Computed values

HSE06 predicts that a Sc–Mn defect pair (Sc_{Ga}–Mn_{Ga}) in wurtzite GaN (charge +1, spin 3/2, about Cs symmetry, nucleus: Ga with 4 N at 1.93 to 1.98 Å, 3.25 Å from the atom with the most spin, mean of 2 alike) (remark: the isotropic part lacks core polarization) has a ⁶⁹Ga principal hyperfine coupling constant (smallest in magnitude) of 9.77 MHz, a ⁶⁹Ga principal hyperfine coupling constant (second largest in magnitude) of 10.4 MHz and a ⁶⁹Ga principal hyperfine coupling constant (largest in magnitude) of 12.0 MHz.
HSE06 gives Re on Ga's site in beta-Ga2O3 (C2/m) (charge +2, spin 1, on the Ga site with 6 O at a mean 2.00 Å, about C1 symmetry, nucleus: Ga with 4 O at 1.81 to 1.92 Å, 3.41 Å from the atom with the most spin) (remark: the isotropic part lacks core polarization) a ⁶⁹Ga principal hyperfine coupling constant (smallest in magnitude) of 29.2 MHz, a ⁶⁹Ga principal hyperfine coupling constant (second largest in magnitude) of 29.4 MHz and a ⁶⁹Ga principal hyperfine coupling constant (largest in magnitude) of 35.7 MHz.